r²SCAN run on Rb2NiS2 (Immm) finished: calculated Eg (direct) = 1.350 eV